{"compound": "Cu₄Sr₂Sb₃As", "space_group": "No. 115", "method": "DFT (r2SCAN)", "unscreened plasma energy of free electrons [eV]": 4.38, "least unscreened plasma energy over polarisations [eV]": 2.30, "lowest plasmon [eV]": 13.81, "sunlight absorbed by an opaque piece [%]": 49, "daylight through a 10 nm film [%]": 41, "width of hyperbolic range [eV]": 0.35}
{"compound": "Ag3Bi2SnSe6", "space_group": "C2/m", "method": "DFT (r2SCAN)", "unscreened plasma energy of free electrons [eV]": 2.60, "least unscreened plasma energy over polarisations [eV]": 2.33, "lowest plasmon [eV]": 15.48, "interband onset [eV]": 0.53, "sunlight absorbed by an opaque piece [%]": 53, "daylight through a 10 nm film [%]": 15}
{"compound": "Li2Sr3Tl", "space_group": "P-3m1", "method": "DFT (r2SCAN)", "unscreened plasma energy of free electrons [eV]": 2.13, "lowest plasmon [eV]": 6.07, "plasmonic quality −ε1/ε2 at 633 nm": 0.33, "sunlight absorbed by an opaque piece [%]": 40, "daylight through a 10 nm film [%]": 42, "width of hyperbolic range [eV]": 0.00}
{"compound": "BiSc₄SbTe₂", "space_group": "No. 10", "method": "r2SCAN+rVV10", "unscreened plasma energy of free electrons [eV]": 4.02, "least unscreened plasma energy over polarisations [eV]": 3.92, "lowest plasmon [eV]": 16.05, "sunlight absorbed by an opaque piece [%]": 60, "daylight through a 10 nm film [%]": 41, "width of hyperbolic range [eV]": 0.00}
{"compound": "PdRh₄Sc₅", "space_group": "No. 123", "method": "DFT (r2SCAN)", "unscreened plasma energy of free electrons [eV]": 4.54, "least unscreened plasma energy over polarisations [eV]": 3.83, "lowest plasmon [eV]": 10.83, "plasmonic quality −ε1/ε2 at 633 nm": 0.55, "sunlight absorbed by an opaque piece [%]": 40, "daylight through a 10 nm film [%]": 48}
{"compound": "Pd₂ZrY", "space_group": "No. 123", "method": "DFT (r2SCAN)", "unscreened plasma energy of free electrons [eV]": 5.10, "least unscreened plasma energy over polarisations [eV]": 4.25, "lowest plasmon [eV]": 11.26, "plasmonic quality −ε1/ε2 at 633 nm": 0.41, "sunlight absorbed by an opaque piece [%]": 42, "daylight through a 10 nm film [%]": 42}
{"compound": "NiTi₄Si", "space_group": "No. 124", "method": "DFT (r2SCAN)", "unscreened plasma energy of free electrons [eV]": 2.05, "least unscreened plasma energy over polarisations [eV]": 1.94, "lowest plasmon [eV]": 16.80, "plasmonic quality −ε1/ε2 at 633 nm": 0.05, "sunlight absorbed by an opaque piece [%]": 43, "daylight through a 10 nm film [%]": 25}
{"compound": "BaYb2Sb2", "space_group": "P-3m1", "method": "r2SCAN+rVV10", "unscreened plasma energy of free electrons [eV]": 0.99, "least unscreened plasma energy over polarisations [eV]": 0.83, "lowest plasmon [eV]": 10.14, "sunlight absorbed by an opaque piece [%]": 73, "daylight through a 10 nm film [%]": 57, "width of hyperbolic range [eV]": 0.00}
{"compound": "Al₂CeGe₂", "space_group": "No. 164", "method": "DFT (r2SCAN)", "unscreened plasma energy of free electrons [eV]": 3.85, "lowest plasmon [eV]": 14.68, "sunlight absorbed by an opaque piece [%]": 51, "daylight through a 10 nm film [%]": 26, "mean interband ε2 from 800 to 2500 nm": 18}
{"compound": "Ti₄C₂BiSb", "space_group": "No. 187", "method": "DFT (r2SCAN)", "unscreened plasma energy of free electrons [eV]": 4.83, "least unscreened plasma energy over polarisations [eV]": 2.63, "lowest plasmon [eV]": 16.45, "plasmonic quality −ε1/ε2 at 633 nm": 0.23, "sunlight absorbed by an opaque piece [%]": 42, "daylight through a 10 nm film [%]": 31}
{"compound": "InRh₆Y₁₂", "space_group": "No. 204", "method": "DFT (r2SCAN)", "unscreened plasma energy of free electrons [eV]": 1.40, "lowest plasmon [eV]": 11.82, "plasmonic quality −ε1/ε2 at 633 nm": 0.01, "sunlight absorbed by an opaque piece [%]": 45, "daylight through a 10 nm film [%]": 24, "mean interband ε2 from 800 to 2500 nm": 34}
{"compound": "Pt₅Sc₃", "space_group": "No. 65", "method": "DFT (r2SCAN)", "unscreened plasma energy of free electrons [eV]": 3.90, "least unscreened plasma energy over polarisations [eV]": 3.18, "lowest plasmon [eV]": 11.83, "plasmonic quality −ε1/ε2 at 633 nm": 0.08, "sunlight absorbed by an opaque piece [%]": 43, "daylight through a 10 nm film [%]": 26}
{"compound": "ZnTiHf", "space_group": "No. 123", "method": "DFT (r2SCAN)", "unscreened plasma energy of free electrons [eV]": 3.70, "least unscreened plasma energy over polarisations [eV]": 2.69, "lowest plasmon [eV]": 16.06, "sunlight absorbed by an opaque piece [%]": 45, "daylight through a 10 nm film [%]": 17, "width of hyperbolic range [eV]": 0.00}
{"compound": "AgNiSc₃", "space_group": "No. 69", "method": "DFT (r2SCAN)", "unscreened plasma energy of free electrons [eV]": 2.94, "least unscreened plasma energy over polarisations [eV]": 2.26, "lowest plasmon [eV]": 12.37, "plasmonic quality −ε1/ε2 at 633 nm": 0.35, "sunlight absorbed by an opaque piece [%]": 42, "daylight through a 10 nm film [%]": 39}
{"compound": "ZrPd8Al2", "space_group": "Immm", "method": "DFT (r2SCAN)", "unscreened plasma energy of free electrons [eV]": 4.21, "least unscreened plasma energy over polarisations [eV]": 3.67, "sunlight absorbed by an opaque piece [%]": 41, "daylight through a 10 nm film [%]": 22, "width of hyperbolic range [eV]": 0.00, "mean interband ε2 from 800 to 2500 nm": 33}
{"compound": "BiSc₄As₂", "space_group": "No. 63", "method": "DFT (r2SCAN)", "unscreened plasma energy of free electrons [eV]": 2.25, "least unscreened plasma energy over polarisations [eV]": 1.23, "lowest plasmon [eV]": 15.92, "sunlight absorbed by an opaque piece [%]": 58, "daylight through a 10 nm film [%]": 30, "width of hyperbolic range [eV]": 0.00}
{"compound": "Au₆ZrMg₅", "space_group": "No. 71", "method": "DFT (r2SCAN)", "unscreened plasma energy of free electrons [eV]": 5.18, "least unscreened plasma energy over polarisations [eV]": 4.23, "lowest plasmon [eV]": 9.67, "plasmonic quality −ε1/ε2 at 633 nm": 1.0, "sunlight absorbed by an opaque piece [%]": 25, "daylight through a 10 nm film [%]": 25}
{"compound": "Zr₃CNS", "space_group": "No. 164", "method": "DFT (r2SCAN)", "unscreened plasma energy of free electrons [eV]": 3.13, "least unscreened plasma energy over polarisations [eV]": 2.90, "lowest plasmon [eV]": 20.41, "plasmonic quality −ε1/ε2 at 633 nm": 0.54, "sunlight absorbed by an opaque piece [%]": 39, "daylight through a 10 nm film [%]": 32}
{"compound": "Zn₂Ni₇Y₃", "space_group": "No. 166", "method": "DFT (r2SCAN)", "unscreened plasma energy of free electrons [eV]": 2.90, "least unscreened plasma energy over polarisations [eV]": 2.28, "lowest plasmon [eV]": 13.20, "plasmonic quality −ε1/ε2 at 633 nm": 0.41, "sunlight absorbed by an opaque piece [%]": 36, "daylight through a 10 nm film [%]": 25}
{"compound": "AuAs₃", "space_group": "No. 25", "method": "DFT (r2SCAN)", "unscreened plasma energy of free electrons [eV]": 7.46, "least unscreened plasma energy over polarisations [eV]": 6.34, "lowest plasmon [eV]": 18.17, "plasmonic quality −ε1/ε2 at 633 nm": 0.28, "sunlight absorbed by an opaque piece [%]": 27, "daylight through a 10 nm film [%]": 16}
{"compound": "Sn₃AgPd₄Sr₂", "space_group": "No. 115", "method": "DFT (r2SCAN)", "unscreened plasma energy of free electrons [eV]": 4.82, "least unscreened plasma energy over polarisations [eV]": 3.70, "lowest plasmon [eV]": 11.41, "plasmonic quality −ε1/ε2 at 633 nm": 1.1, "sunlight absorbed by an opaque piece [%]": 34, "daylight through a 10 nm film [%]": 50}
{"compound": "CuAg₅Se₄", "space_group": "No. 71", "method": "DFT (r2SCAN)", "unscreened plasma energy of free electrons [eV]": 3.79, "least unscreened plasma energy over polarisations [eV]": 2.53, "lowest plasmon [eV]": 1.76, "width of clear window above plasmon [eV]": 0.00, "sunlight absorbed by an opaque piece [%]": 59, "daylight through a 10 nm film [%]": 58}
{"compound": "LaCu3", "space_group": "Pnma", "method": "DFT (r2SCAN)", "unscreened plasma energy of free electrons [eV]": 2.47, "least unscreened plasma energy over polarisations [eV]": 2.35, "plasmonic quality −ε1/ε2 at 633 nm": 0.33, "sunlight absorbed by an opaque piece [%]": 39, "daylight through a 10 nm film [%]": 27, "mean interband ε2 from 800 to 2500 nm": 46}
{"compound": "Ir₂SmSi₂", "space_group": "No. 129", "method": "DFT (r2SCAN)", "unscreened plasma energy of free electrons [eV]": 4.18, "least unscreened plasma energy over polarisations [eV]": 2.38, "lowest plasmon [eV]": 18.89, "plasmonic quality −ε1/ε2 at 633 nm": 0.11, "sunlight absorbed by an opaque piece [%]": 45, "daylight through a 10 nm film [%]": 29}
{"compound": "Sc₂AsS", "space_group": "No. 166", "method": "DFT (r2SCAN)", "unscreened plasma energy of free electrons [eV]": 4.93, "least unscreened plasma energy over polarisations [eV]": 4.85, "lowest plasmon [eV]": 18.64, "sunlight absorbed by an opaque piece [%]": 55, "daylight through a 10 nm film [%]": 53, "width of hyperbolic range [eV]": 0.00}
{"compound": "La2Ni2Ga", "space_group": "Immm", "method": "DFT (r2SCAN)", "unscreened plasma energy of free electrons [eV]": 3.47, "least unscreened plasma energy over polarisations [eV]": 3.37, "lowest plasmon [eV]": 12.34, "plasmonic quality −ε1/ε2 at 633 nm": 0.01, "sunlight absorbed by an opaque piece [%]": 41, "daylight through a 10 nm film [%]": 20}
{"compound": "Zn₈MgSr₃", "space_group": "No. 160", "method": "DFT (r2SCAN)", "unscreened plasma energy of free electrons [eV]": 4.35, "least unscreened plasma energy over polarisations [eV]": 4.07, "lowest plasmon [eV]": 10.75, "plasmonic quality −ε1/ε2 at 633 nm": 0.97, "sunlight absorbed by an opaque piece [%]": 25, "daylight through a 10 nm film [%]": 23}
{"compound": "Zn₃AgIr₂", "space_group": "No. 65", "method": "DFT (r2SCAN)", "unscreened plasma energy of free electrons [eV]": 4.91, "least unscreened plasma energy over polarisations [eV]": 4.41, "lowest plasmon [eV]": 18.71, "plasmonic quality −ε1/ε2 at 633 nm": 0.04, "sunlight absorbed by an opaque piece [%]": 42, "daylight through a 10 nm film [%]": 23}
{"compound": "BaPt3Ge2", "space_group": "C2/m", "method": "DFT (r2SCAN)", "unscreened plasma energy of free electrons [eV]": 3.42, "least unscreened plasma energy over polarisations [eV]": 1.97, "lowest plasmon [eV]": 12.69, "plasmonic quality −ε1/ε2 at 633 nm": 0.36, "sunlight absorbed by an opaque piece [%]": 42, "daylight through a 10 nm film [%]": 37}
{"compound": "NbTe₄", "space_group": "No. 124", "method": "r2SCAN+rVV10", "unscreened plasma energy of free electrons [eV]": 2.36, "least unscreened plasma energy over polarisations [eV]": 1.93, "lowest plasmon [eV]": 0.84, "width of clear window above plasmon [eV]": 0.16, "sunlight absorbed by an opaque piece [%]": 56, "daylight through a 10 nm film [%]": 26}
{"compound": "LaSi₂", "space_group": "No. 191", "method": "DFT (r2SCAN)", "unscreened plasma energy of free electrons [eV]": 6.14, "least unscreened plasma energy over polarisations [eV]": 4.27, "lowest plasmon [eV]": 13.94, "plasmonic quality −ε1/ε2 at 633 nm": 0.73, "sunlight absorbed by an opaque piece [%]": 35, "daylight through a 10 nm film [%]": 31}
{"compound": "FeCo2Al3", "space_group": "P4/mmm", "method": "DFT (r2SCAN)", "unscreened plasma energy of free electrons [eV]": 3.27, "least unscreened plasma energy over polarisations [eV]": 3.15, "lowest plasmon [eV]": 19.66, "sunlight absorbed by an opaque piece [%]": 48, "daylight through a 10 nm film [%]": 27, "width of hyperbolic range [eV]": 0.00}